{"formula": "MgIn₂Se₄", "sg": "R-3m", "xc": "r2SCAN+rVV10", "net moment [μB/atom]": 0.00}